According to DFT-r2SCAN, Na8Si7O18 [R-3m] has a Bader volume averaged over Na sites of 7.7 Å3, a Bader volume averaged over Si sites of 2.8 Å3 and a Bader volume averaged over O sites of 15.8 Å3.

At the r²SCAN+rVV10 level, monoclinic KMgInAs2 [C2/m, monoclinic] shows a Bader volume averaged over K sites of 24.3 Å3, a Bader volume averaged over Mg sites of 6.7 Å3, a Bader volume averaged over In sites of 25.0 Å3 and a Bader volume averaged over As sites of 43.7 Å3.

According to DFT-HSE06, monoclinic ZrTeSe4 [P2/m, monoclinic] has a calculated E_g of 1.14 eV.

According to DFT-r2SCAN, cubic MgHfF6 [Fm-3m, cubic] has a Bader volume averaged over Mg sites of 4.5 Å3, a Bader volume averaged over Hf sites of 9.7 Å3 and a Bader volume averaged over F sites of 16.6 Å3.

According to DFT-r2SCAN, rhombohedral Na7US6 [R3, rhombohedral] has an effective mass of electrons of 9.90 m0.

At the DFT-r2SCAN level, orthorhombic Ga2GeO5 [Cmcm, orthorhombic] shows a m_h* along a of 0.99 m0, a m_h* (∥ c) of 1.5 m0 and a hole effective mass along the b axis of 4.2 m0.

At the r²SCAN+rVV10 level, monoclinic InSbSe [Cm, monoclinic] shows a formation enthalpy of -0.41 eV atom⁻¹.

At the r²SCAN+rVV10 level, monoclinic Rb2MgNp2S6 [C2/m, monoclinic] shows a Mg quadrupolar coupling magnitude of 1.85 MHz and a highest ν_NQR(Mg) of 0.530 MHz.

According to r²SCAN+U, monoclinic VSiO3 [C2/c, monoclinic] has a 3d orbital population per V atom (occupied states) of 3.5, an occupied V 3d band center relative to the valence band maximum of -1.03 eV, a 3p orbital population per Si atom (occupied states) of 0.9, an occupied Si 3p band center relative to the valence band maximum of -7.79 eV, a 2p orbital population per O atom (occupied states) of 5.1 and an occupied O 2p band center relative to the valence band maximum of -6.06 eV.

According to DFT-r2SCAN, hexagonal Mg2Mn12P7 [P-6, hexagonal] has a magnetization M of 0.00 Bohr magnetons per atom.

According to DFT-r2SCAN, CaY3Se4 [I4/mmm] has a volume-normalised absorption cross-section of a small spherical particle in water over 400–700 nm of 41 μm²/μm³ and a volume-normalised absorption cross-section of a small spherical particle in water over 700–1350 nm of 11 μm²/μm³.

At the r²SCAN+rVV10 level, monoclinic ordered MoTe0.5Se1.5 [Pm, monoclinic] shows an ε_2^inter(0.5 eV) of 14, an ε_2^inter(0.75 eV) of 16, an ε_2^inter(1 eV) of 14, an ε_2^inter(1.25 eV) of 11, an ε_2^inter(1.5 eV) of 11 and an ε_2^inter(2 eV) of 7.6.

At the DFT-r2SCAN level, monoclinic CaCu2V2O8 [P21/c, monoclinic] shows a cell volume per atom of 13.0 Å3/atom.

According to DFT-HSE06, monoclinic Nb3I7Br [Cm, monoclinic] has a calculated E_g of 0.91 eV.

At the DFT-r2SCAN level, CsRu2As2 [I4/mmm] shows a volume-normalised absorption cross-section of a small spherical particle in water over 400–700 nm of 14 μm²/μm³ and a volume-normalised absorption cross-section of a small spherical particle in water over 700–1350 nm of 6.3 μm²/μm³.

At the DFT-r2SCAN level, orthorhombic SrCl2·H2O [Pnma, orthorhombic] shows a cell volume per atom of 16.7 Å3/atom.